First-principles data

compound, space group, case, theory, remark, result
Ru12Er2Sr3O36, "P-3m1, no. 164", "bands: r2scan, kelvin: 600", "r²SCAN+DMFT on the frontier bands at 600 K, paramagnetic", 4f levels left out; 4f moments left out, paramagnet's gap by DMFT on the frontier bands 1.8 eV; paramagnet's lasting local moment along one axis by DMFT on the frontier bands 2.9 μB
MoOBr2, "Immm, no. 71", "bands: r2scan, kelvin: 600", "r²SCAN+DMFT on the frontier bands at 600 K, paramagnetic", -, paramagnet's gap by DMFT on the frontier bands 0.0 eV; paramagnet's lasting local moment along one axis by DMFT on the frontier bands 0.7 μB
Nb4K7Se12, "P-62m, no. 189", "bands: r2scan, kelvin: 600", "r²SCAN+DMFT on the frontier bands at 600 K, paramagnetic", -, paramagnet's gap by DMFT on the frontier bands 0.0 eV; paramagnet's lasting local moment along one axis by DMFT on the frontier bands 0.7 μB
bilayer Ruddlesden-Popper Mo2Sr3O7, -, "bands: r2scan, kelvin: 600", "r²SCAN+DMFT on the frontier bands at 600 K, paramagnetic", -, paramagnet's gap by DMFT on the frontier bands 0.0 eV; paramagnet's lasting local moment along one axis by DMFT on the frontier bands 0.8 μB
NbSiSe3, "R-3, no. 148", "bands: r2scan, kelvin: 600", "r²SCAN+DMFT on the frontier bands at 600 K, paramagnetic", -, paramagnet's gap by DMFT on the frontier bands 0.0 eV; paramagnet's lasting local moment along one axis by DMFT on the frontier bands 0.9 μB
layered TiLiO2, "R-3m, no. 166", "bands: r2scan, kelvin: 600", "r²SCAN+DMFT on the frontier bands at 600 K, paramagnetic", -, paramagnet's gap by DMFT on the frontier bands 0.0 eV; paramagnet's lasting local moment along one axis by DMFT on the frontier bands 0.5 μB
LiBa3RuNb4O15, Pmc21, "u: 2.8, bands: r2scan, kelvin: 600", "r²SCAN+DMFT on the frontier bands at 600 K with U = 2.8 eV, paramagnetic", -, paramagnet's gap by DMFT on the frontier bands 0.0 eV; paramagnet's lasting local moment along one axis by DMFT on the frontier bands 0.5 μB
TcMo2Ba4O12, "R-3m, no. 166", "bands: r2scan, kelvin: 600", "r²SCAN+DMFT on the frontier bands at 600 K, paramagnetic", -, paramagnet's gap by DMFT on the frontier bands 2.1 eV; paramagnet's lasting local moment along one axis by DMFT on the frontier bands 3 μB
Ba3Mo2O7, I4/mmm, "bands: r2scan, kelvin: 600", "r²SCAN+DMFT on the frontier bands at 600 K, paramagnetic", -, paramagnet's gap by DMFT on the frontier bands 0.0 eV; paramagnet's lasting local moment along one axis by DMFT on the frontier bands 0.7 μB
orthorhombic VCaO3, "Pnma, no. 62", "bands: r2scan, kelvin: 600", "r²SCAN+DMFT on the frontier bands at 600 K, paramagnetic", -, paramagnet's gap by DMFT on the frontier bands 0.0 eV